Computed values

At the DFT-PBEsol level, Cu2ICl [P-4m2] (remark: doubtful: the cell and its end members may not have kept one structure) shows a formation energy referenced to the F-43m phases of CuI and CuCl of 26.77 meV atom⁻¹.